First-principles data

B2 RuGa (space group Pm-3m) by OFR2 -> net spin moment 0.00 μB per atom
hexagonal HoMnO3 (space group P63cm) by PBE+U (remark: 4f moments left out) -> net spin moment 0.80 μB per atom